Calculations on InTe (space group I4/mcm) with PBEsol yield a lattice constant a of 8.324 Å, a cell parameter along the c axis of 7.055 Å, a mass density of 6.588 g cm⁻³, an avg. NN distance rNN of 3.000 Å and a closest atom–atom distance of 2.831 Å. In experiments on InTe (I4/mcm), a = 8.444, c = 7.136 Å (B37) and the density is 6.29 g/cm³ (298 K).
With HSE06, we obtain for a Sn_Si center in Mg2SiO4 (space group P-3m1) (x_Sn = 25%) a lattice constant a of 5.988 Å, a cell parameter along the c axis of 4.902 Å, an average nearest-neighbor distance at the 4-coordinate dopant site of 1.938 Å and a volumetric strain based on volume per atom of 4.086 %.